Calculated properties

At the HSE06 on r²SCAN geometries level, a metal with a share of the trapped electrons at an O vacancy holding one H (charge -1; with two electrons trapped on metals) in amorphous InGaZnO4 (cooled at 270 K/ps) (remark: such values missed their lab check; a learned potential made the glass; most sites may ionize in a larger cell; most sites include a lasting rearrangement of the glass; most sites are probably less stable than at charge +1) shows an absolute ⁶⁷Zn C_Q (mean of 11 sites where that metal is Zn) of 23.4 MHz, a ⁶⁷Zn C_Q magnitude (min of 11 Zn sites) of 15.0 MHz, a ⁶⁷Zn NMR quadrupolar coupling magnitude abs(C_Q), highest of 11 Zn sites of 44.3 MHz and a spread (1 s.d.) in the absolute value of the nuclear quadrupole coupling constant C_Q of ⁶⁷Zn among 11 sites where the atom is zinc of 9.2 MHz.